First-principles data

According to HSE06 ΔSCF on r2SCAN geometries, the vacancy–Mg complex (V_Ga–Mg_Ga) in GaP (gallium phosphide) (charge -2, atom: P with 2 Ga at 2.40 to 2.41 Å, 1 P at 2.42 Å and 1 Mg at 2.69 Å, 1.8 Å from the defect) (remark: such values missed their lab check, which had only other elements; one k-point can split like atoms by about 0.3 eV) has a P 2p core-level shift (CLS) referenced to the ideal bulk crystal of -0.26 eV.